At the r²SCAN on r²SCAN+rVV10 geometries level, an N atom (in C4H13N2OSn; bonded to 2 C and Sn, and to In of the surface) of the adsorbed product of the step O-Sn(NMe2)3* + H2O → O-Sn(NMe2)2(OH)* + HNMe2 (earlier: Sn(NMe2)4 binds at O-H and loses NMe2 as HNMe2) on hydroxylated bixbyite In$_2$O$_3$(111) surface with 3.4 bridging OH groups per nm² (surface concentration Γ = 0.56 nm⁻²) (remark: the product may have lower forms) shows an initial-state Bader charge of N (no core hole) of -1.22 e, an atoms-in-molecules (AIM) charge on N with the core vacancy present and its charge counted of -1.19 e and a Bader electrons gained by the adsorbate upon core-hole creation (overestimates the charge transfer) of 0.29.

According to r²SCAN on r²SCAN+rVV10 geometries, an N atom (in C8H24N4Ta; bonded to 2 C and Ta, and to Ge of the surface) of the adsorbed product of the step Ta(NMe2)5 → Ta(NMe2)4* + NMe2* on pristine p(2×2)-reconstructed Ge(100) with buckled dimers (surface concentration Γ = 0.78 nm⁻²) (remark: the product may have lower forms) has an initial-state Bader charge of N (no core hole) of -1.28 e, an atoms-in-molecules (AIM) charge on N with the core vacancy present and its charge counted of -1.21 e and a Bader electrons gained by the adsorbate upon core-hole creation (overestimates the charge transfer) of 0.35.

At the r2SCAN level, the Sc–H complex ($\mathrm{Sc_{Al}}$–$\mathrm{H_{i}}$) in wurtzite AlN (charge -1, atom: N with 3 Al at 1.83 to 1.88 Å and 1 Sc at 2.07 Å, 2.1 Å from the defect) shows a ground-state partial charge on nitrogen from Bader analysis of -2.25 e and a defect-induced change in the Bader charge on nitrogen of 0.15 e.

According to r²SCAN on r²SCAN+rVV10 geometries, an N atom (bonded to H, and to O and Al of the surface; donating an H bond to O) of intact adsorbed NH on clean α-Al$_2$O$_3$(0001) slab (surface concentration Γ = 0.73 nm⁻²) (remark: less sure, as electrons probably drifted into a level that the hole pulls down) has an atoms-in-molecules (AIM) charge on N with the core vacancy present and its charge counted of -0.78 e and a Bader electrons gained by the adsorbate upon core-hole creation (overestimates the charge transfer) of 0.63.